* KAg2SbS4 (I-42m, No. 121): HSE06 hybrid DFT calculated minimum direct band gap 2.07 eV
* yttrium iodide (YI3) (P63/mmc, No. 194): HSE06+D3 calculated minimum direct band gap 2.40 eV, mass per unit volume 4.37 g cm⁻³, energy above the lowest-energy combination of other phases 117 meV atom⁻¹; vs measured: YI3 (trigonal, R-3): density 4.62 g/cm³